{"formula": "CsFeF3", "sg": "C2/c, #15", "xc": "r²SCAN+U", "elastic constant (C44) [GPa]": 16.5, "elastic constant (C55) [GPa]": 26.9, "elastic constant (C66) [GPa]": 24.0, "elastic constant (C15) [GPa]": -1.9, "elastic constant (C25) [GPa]": -2.3, "elastic constant (C35) [GPa]": -3.4}
{"formula": "MnSnSe3", "sg": "P21/m", "xc": "r²SCAN+rVV10", "elastic constant (C46) [GPa]": -3.3}
{"formula": "CaLaY2Se4", "sg": "P2/m, #10", "xc": "r²SCAN+rVV10", "elastic constant (C11) [GPa]": 129, "elastic constant (C12) [GPa]": 38.1, "elastic constant (C13) [GPa]": 58.6, "elastic constant (C22) [GPa]": 129, "elastic constant (C23) [GPa]": 58.0, "elastic constant (C33) [GPa]": 109}
{"formula": "Dy2VO5", "sg": "P21/c, #14", "xc": "r²SCAN+U", "elastic constant (C11) [GPa]": 165, "elastic constant (C12) [GPa]": 137, "elastic constant (C13) [GPa]": 53.2, "elastic constant (C22) [GPa]": 294, "elastic constant (C23) [GPa]": 91.2, "elastic constant (C33) [GPa]": 195}
{"formula": "BaZrAs", "sg": "P4/nmm, #129", "xc": "r²SCAN+rVV10", "elastic constant (C11) [GPa]": 80.1, "elastic constant (C12) [GPa]": 36.1, "elastic constant (C13) [GPa]": 9.2, "elastic constant (C33) [GPa]": 24.3, "elastic constant (C44) [GPa]": 6.6, "elastic constant (C66) [GPa]": 34.6}
{"formula": "SrPt3As", "sg": "P4mm", "xc": "r²SCAN", "elastic constant (C11) [GPa]": 171, "elastic constant (C12) [GPa]": 84.2, "elastic constant (C13) [GPa]": 120, "elastic constant (C33) [GPa]": 226, "elastic constant (C44) [GPa]": 56.5, "elastic constant (C66) [GPa]": 35.2}
{"formula": "Ni2ScAsO6", "sg": "R3, #146", "xc": "r²SCAN+U", "elastic constant (C15) [GPa]": -11.8}
{"formula": "kröhnkite-type Na2Cd(SeO4)2·2H2O", "xc": "r²SCAN", "elastic constant (C11) [GPa]": 66.4, "elastic constant (C12) [GPa]": 29.5, "elastic constant (C13) [GPa]": 32.3, "elastic constant (C22) [GPa]": 65.5, "elastic constant (C23) [GPa]": 21.2, "elastic constant (C33) [GPa]": 57.2}